DFT-LDA predicts that GaAlPSb (P3m1) has a bulk modulus B_0 of 70 GPa.